DFT results

crystal & space group & lab value & method & remark & ΔHf [eV/atom] \\
\hline
Fe2P-type Pt2Ge & - & - & PET-OMat-S (machine-learned potential) & - & -0.35 \\
CsK4ClI4 & Immm & - & HSE06 & - & -1.76 \\
Ba2MgS2Cl2 & I4/mmm & - & HSE06 & - & -2.23 \\
NbTiK2O6 & Fm-3m, #225 & - & HSE06 & doubtful: it includes the strain energy of another functional's geometry & -2.42 \\
Ba2TlKBr6 & R3, #146 & - & WC & - & -2.04 \\
PbRh5 & R32, #155 & - & MACE-MPA-0 (machine-learned potential) & - & 0.10 \\
MoNbAs2 & Imm2, #44 & - & PET-OMat-S (machine-learned potential) & - & -0.42 \\
SnCdAu2Te4 & I-42m, #121 & - & LDA & doubtful: it includes the strain energy of another functional's geometry & -0.08 \\
Al2IrRh & Fm-3m, #225 & - & HSE06 & doubtful: it includes the strain energy of another functional's geometry & -1.28 \\
ScGaAlN3 & Imm2 & - & PET-OMat-S (machine-learned potential) & - & -1.02 \\
CoMn2B2 & Cmmm, #65 & - & vdW-DF-cx & doubtful: it includes the strain energy of another functional's geometry & -0.36 \\
Pb2ZnPdLa & I-4m2, #119 & - & OFR2 & - & -0.41 \\
Ti3Mo2Ge3C8 & P3m1 & - & PBEsol & - & 0.30 \\
Pd3Cs2Se4 & Fmmm, #69 & - & rMS-RPBEl & doubtful: it relaxed to a cell whose proportions differ from the given one's by over 8% & -0.75 \\
ordered Mg0.25Hg0.75S & P-43m, #215 & - & PBEsol & - & -0.50 \\
Ag2LaZn3 & P6/mmm & - & r2SCAN & - & -0.29 \\
VNbO5 & Pnma, #62 & - & r2SCAN & - & -2.72 \\
ordered In0.2Al0.8P & R3m, #160 & - & HSE06 & - & -0.64 \\
Ag2TlNaTe2 & P-3m1, #164 & - & r2SCAN & - & -0.44 \\
SnCdS2 & P4/mmm, #123 & - & MS-PBEl & - & -0.35 \\
AlMgTlCl6 & P312, #149 & - & PBEsol & - & -1.58 \\
gallium(II) sulfide & R3m, #160 & GaS (P63/mmc): formation enthalpy -50 kcal/mol, or -1.08 eV/atom (298 K) & r2SCAN+rVV10 & - & -0.82 \\
LiSr2CuO4 & P4/mmm & - & RPA@r2SCAN & - & -2.16 \\
CsPSO2 & Immm, #71 & - & PBEsol & - & -1.67 \\